DFT results

## Pd3Au4Bi (space group I4/mmm)
r2SCAN meta-GGA results
second-order elastic constant C<sub>11</sub>: 159 GPa
second-order elastic constant C<sub>12</sub>: 124 GPa
second-order elastic constant C<sub>13</sub>: 130 GPa
second-order elastic constant C<sub>33</sub>: 153 GPa
second-order elastic constant C<sub>44</sub>: 29.2 GPa
second-order elastic constant C<sub>66</sub>: 22.7 GPa

## HoMoB<sub>4</sub> (space group Pbam)
r2SCAN meta-GGA results
second-order elastic constant C<sub>44</sub>: 213 GPa
second-order elastic constant C<sub>55</sub>: 210 GPa
second-order elastic constant C<sub>66</sub>: 219 GPa

## AgPd<sub>3</sub>O<sub>6</sub> (space group Cmmm)
r2SCAN meta-GGA results
second-order elastic constant C<sub>11</sub>: 329 GPa
second-order elastic constant C<sub>12</sub>: 164 GPa
second-order elastic constant C<sub>13</sub>: 117 GPa
second-order elastic constant C<sub>22</sub>: 326 GPa
second-order elastic constant C<sub>23</sub>: 151 GPa
second-order elastic constant C<sub>33</sub>: 264 GPa

## Sr<sub>2</sub>PdAu (space group P2<sub>1</sub>/m)
r2SCAN meta-GGA results
second-order elastic constant C<sub>44</sub>: 26.0 GPa
second-order elastic constant C<sub>55</sub>: 19.4 GPa
second-order elastic constant C<sub>66</sub>: 26.5 GPa
second-order elastic constant C<sub>15</sub>: 0.3 GPa
second-order elastic constant C<sub>25</sub>: 0.4 GPa
second-order elastic constant C<sub>35</sub>: 1.2 GPa

## CaSn2Te4 (space group Cmcm)
r2SCAN+rVV10 results
second-order elastic constant C<sub>11</sub>: 56.8 GPa
second-order elastic constant C<sub>12</sub>: 23.4 GPa
second-order elastic constant C<sub>13</sub>: 25.1 GPa
second-order elastic constant C<sub>22</sub>: 51.3 GPa
second-order elastic constant C<sub>23</sub>: 27.6 GPa
second-order elastic constant C<sub>33</sub>: 103 GPa

## γ-lithium aluminate
r2SCAN meta-GGA results
second-order elastic constant C<sub>11</sub>: 146 GPa
second-order elastic constant C<sub>12</sub>: 74.2 GPa
second-order elastic constant C<sub>13</sub>: 72.3 GPa
second-order elastic constant C<sub>33</sub>: 181 GPa
second-order elastic constant C<sub>44</sub>: 64.8 GPa
second-order elastic constant C<sub>66</sub>: 67.0 GPa

## Ti3In2Ga (space group Cmmm)
r2SCAN meta-GGA results
second-order elastic constant C<sub>11</sub>: 162 GPa
second-order elastic constant C<sub>12</sub>: 82.6 GPa
second-order elastic constant C<sub>13</sub>: 71.9 GPa
second-order elastic constant C<sub>22</sub>: 163 GPa
second-order elastic constant C<sub>23</sub>: 67.5 GPa
second-order elastic constant C<sub>33</sub>: 139 GPa

## CuCoV4O12 (space group P1)
r2SCAN+U results
second-order elastic constant C<sub>11</sub>: 123 GPa
second-order elastic constant C<sub>12</sub>: 51.5 GPa
second-order elastic constant C<sub>13</sub>: 51.1 GPa
second-order elastic constant C<sub>22</sub>: 116 GPa
second-order elastic constant C<sub>23</sub>: 38.9 GPa
second-order elastic constant C<sub>33</sub>: 117 GPa

## BaAu<sub>2</sub>SiSe<sub>4</sub> (space group I222)
r2SCAN+rVV10 results
second-order elastic constant C<sub>44</sub>: 5.0 GPa
second-order elastic constant C<sub>55</sub>: 12.5 GPa
second-order elastic constant C<sub>66</sub>: 18.9 GPa

## PCl<sub>5</sub> (phosphorus pentachloride) (space group C2/m)
r2SCAN+rVV10 results
second-order elastic constant C<sub>44</sub>: 7.9 GPa
second-order elastic constant C<sub>55</sub>: 8.9 GPa
second-order elastic constant C<sub>66</sub>: 6.2 GPa
second-order elastic constant C<sub>15</sub>: -3.8 GPa
second-order elastic constant C<sub>25</sub>: 6.2 GPa
second-order elastic constant C<sub>35</sub>: 1.8 GPa

## Ca3SbP (space group Pmmn)
r2SCAN+rVV10 results
second-order elastic constant C<sub>44</sub>: 27.0 GPa
second-order elastic constant C<sub>55</sub>: 39.9 GPa
second-order elastic constant C<sub>66</sub>: 29.2 GPa

## Mn2TeS6 (space group C2/m)
r2SCAN+rVV10 results
second-order elastic constant C<sub>44</sub>: 29.9 GPa
second-order elastic constant C<sub>55</sub>: 31.8 GPa
second-order elastic constant C<sub>66</sub>: 24.9 GPa
second-order elastic constant C<sub>15</sub>: 17.4 GPa
second-order elastic constant C<sub>25</sub>: 7.0 GPa
second-order elastic constant C<sub>35</sub>: 28.2 GPa

## C<sub>7</sub>H<sub>8</sub>N<sub>2</sub>O<sub>4</sub>S (space group P-1)
r2SCAN+rVV10 results
second-order elastic constant C<sub>11</sub>: 17.9 GPa
second-order elastic constant C<sub>12</sub>: 8.4 GPa
second-order elastic constant C<sub>13</sub>: 11.6 GPa
second-order elastic constant C<sub>22</sub>: 38.9 GPa
second-order elastic constant C<sub>23</sub>: 8.0 GPa
second-order elastic constant C<sub>33</sub>: 27.2 GPa

## YB<sub>3</sub>O<sub>6</sub> (yttrium metaborate) (space group Ibam)
r2SCAN meta-GGA results
second-order elastic constant C<sub>11</sub>: 216 GPa
second-order elastic constant C<sub>12</sub>: 76.7 GPa
second-order elastic constant C<sub>13</sub>: 71.8 GPa
second-order elastic constant C<sub>22</sub>: 262 GPa
second-order elastic constant C<sub>23</sub>: 147 GPa
second-order elastic constant C<sub>33</sub>: 355 GPa

## Ca3PdPt6B2 (space group R-3m)
r2SCAN meta-GGA results
second-order elastic constant C<sub>11</sub>: 266 GPa
second-order elastic constant C<sub>12</sub>: 99.7 GPa
second-order elastic constant C<sub>13</sub>: 84.0 GPa
second-order elastic constant C<sub>33</sub>: 258 GPa
second-order elastic constant C<sub>44</sub>: 45.7 GPa
second-order elastic constant C<sub>14</sub>: 7.9 GPa

## Ca2Rh2ZnAl (space group Ibam)
r2SCAN meta-GGA results
second-order elastic constant C<sub>44</sub>: 34.8 GPa
second-order elastic constant C<sub>55</sub>: 32.5 GPa
second-order elastic constant C<sub>66</sub>: 34.6 GPa

## C<sub>20</sub>H<sub>20</sub>Cl<sub>2</sub>MnN<sub>4</sub>O<sub>2</sub> (space group P-1)
r2SCAN+rVV10 results
second-order elastic constant C<sub>45</sub>: 0.7 GPa
second-order elastic constant C<sub>46</sub>: 3.5 GPa
second-order elastic constant C<sub>56</sub>: 1.1 GPa

## Mn<sub>2</sub>Fe(CN)<sub>6</sub> (manganese ferrocyanide) (space group P-31m)
r2SCAN meta-GGA results
second-order elastic constant C<sub>11</sub>: 96.0 GPa
second-order elastic constant C<sub>12</sub>: 44.4 GPa
second-order elastic constant C<sub>13</sub>: 66.3 GPa
second-order elastic constant C<sub>33</sub>: 123 GPa
second-order elastic constant C<sub>44</sub>: 51.4 GPa
second-order elastic constant C<sub>15</sub>: -11.6 GPa

## AuRhS<sub>2</sub> (space group R-3m)
r2SCAN meta-GGA results
second-order elastic constant C<sub>11</sub>: 151 GPa
second-order elastic constant C<sub>12</sub>: 64.5 GPa
second-order elastic constant C<sub>13</sub>: 92.1 GPa
second-order elastic constant C<sub>33</sub>: 328 GPa
second-order elastic constant C<sub>44</sub>: 19.7 GPa
second-order elastic constant C<sub>14</sub>: -2.3 GPa

## SrMoO3(SeO3) (space group P-1)
r2SCAN meta-GGA results
second-order elastic constant C<sub>44</sub>: 30.2 GPa
second-order elastic constant C<sub>55</sub>: 21.6 GPa
second-order elastic constant C<sub>66</sub>: 31.1 GPa
second-order elastic constant C<sub>14</sub>: 0.2 GPa
second-order elastic constant C<sub>15</sub>: 2.0 GPa
second-order elastic constant C<sub>16</sub>: -5.5 GPa

## MgZr<sub>3</sub>Co<sub>4</sub> (space group R-3m)
r2SCAN meta-GGA results
second-order elastic constant C<sub>11</sub>: 227 GPa
second-order elastic constant C<sub>12</sub>: 78.3 GPa
second-order elastic constant C<sub>13</sub>: 79.7 GPa
second-order elastic constant C<sub>33</sub>: 224 GPa
second-order elastic constant C<sub>44</sub>: 71.8 GPa
second-order elastic constant C<sub>14</sub>: 3.2 GPa

## double perovskite Ca<sub>2</sub>NiWO<sub>6</sub>
r2SCAN+U results
second-order elastic constant C<sub>46</sub>: 0.7 GPa

## Ti2Pt3Al (space group Cmmm)
r2SCAN meta-GGA results
second-order elastic constant C<sub>11</sub>: 243 GPa
second-order elastic constant C<sub>12</sub>: 141 GPa
second-order elastic constant C<sub>13</sub>: 195 GPa
second-order elastic constant C<sub>22</sub>: 245 GPa
second-order elastic constant C<sub>23</sub>: 194 GPa
second-order elastic constant C<sub>33</sub>: 274 GPa

## CaPS<sub>4</sub> (space group P-1)
r2SCAN+rVV10 results
second-order elastic constant C<sub>24</sub>: 4.5 GPa
second-order elastic constant C<sub>25</sub>: -3.0 GPa
second-order elastic constant C<sub>26</sub>: -5.4 GPa
second-order elastic constant C<sub>34</sub>: 7.6 GPa
second-order elastic constant C<sub>35</sub>: 2.0 GPa
second-order elastic constant C<sub>36</sub>: -3.7 GPa

## Mg<sub>3</sub>PN (space group Pnma)
r2SCAN meta-GGA results
second-order elastic constant C<sub>44</sub>: 88.3 GPa
second-order elastic constant C<sub>55</sub>: 63.9 GPa
second-order elastic constant C<sub>66</sub>: 87.1 GPa

## Y<sub>2</sub>ZnSi<sub>3</sub> (space group Imm2)
r2SCAN meta-GGA results
second-order elastic constant C<sub>44</sub>: 72.8 GPa
second-order elastic constant C<sub>55</sub>: 69.6 GPa
second-order elastic constant C<sub>66</sub>: 67.9 GPa

## Cs (space group Im-3m)
r2SCAN meta-GGA results
second-order elastic constant C<sub>11</sub>: 2.2 GPa
second-order elastic constant C<sub>12</sub>: 1.7 GPa
second-order elastic constant C<sub>44</sub>: 1.2 GPa
measured: C11 2.47 GPa (bcc), C12 2.06 GPa (cubic, single crystal, 78 K), C44 1.48 GPa (bcc, single crystal, 78 K)

## ScPSe<sub>2</sub>S<sub>2</sub> (space group P-1)
r2SCAN+rVV10 results
second-order elastic constant C<sub>11</sub>: 92.1 GPa
second-order elastic constant C<sub>12</sub>: 13.0 GPa
second-order elastic constant C<sub>13</sub>: 15.2 GPa
second-order elastic constant C<sub>22</sub>: 75.9 GPa
second-order elastic constant C<sub>23</sub>: 10.1 GPa
second-order elastic constant C<sub>33</sub>: 28.7 GPa

## MgAs<sub>2</sub>O<sub>6</sub> (space group P-31m)
r2SCAN meta-GGA results
second-order elastic constant C<sub>11</sub>: 383 GPa
second-order elastic constant C<sub>12</sub>: 144 GPa
second-order elastic constant C<sub>13</sub>: 55.4 GPa
second-order elastic constant C<sub>33</sub>: 198 GPa
second-order elastic constant C<sub>44</sub>: 63.0 GPa
second-order elastic constant C<sub>15</sub>: 1.6 GPa

## GaTe (gallium telluride) (space group R3m)
r2SCAN+rVV10 results
second-order elastic constant C<sub>11</sub>: 81.7 GPa
second-order elastic constant C<sub>12</sub>: 20.7 GPa
second-order elastic constant C<sub>13</sub>: 9.5 GPa
second-order elastic constant C<sub>33</sub>: 27.9 GPa
second-order elastic constant C<sub>44</sub>: 9.7 GPa
second-order elastic constant C<sub>14</sub>: 2.7 GPa

## Mg2ZrS4 (space group P4122)
r2SCAN meta-GGA results
second-order elastic constant C<sub>11</sub>: 114 GPa
second-order elastic constant C<sub>12</sub>: 39.3 GPa
second-order elastic constant C<sub>13</sub>: 60.4 GPa
second-order elastic constant C<sub>33</sub>: 90.8 GPa
second-order elastic constant C<sub>44</sub>: 38.0 GPa
second-order elastic constant C<sub>66</sub>: 16.5 GPa

## BaMg<sub>3</sub>Ga (space group P2<sub>1</sub>/m)
r2SCAN meta-GGA results
second-order elastic constant C<sub>46</sub>: -1.9 GPa